Calculated properties

AlIn3Sb4 in Pm-3m was studied in PET-OMat-S (machine-learned potential) (remark: doubtful: the cell and its end members may not have kept one structure), where its ΔH_mix relative to InSb (Fm-3m) and AlSb (Fm-3m) equals 28.73 meV/atom.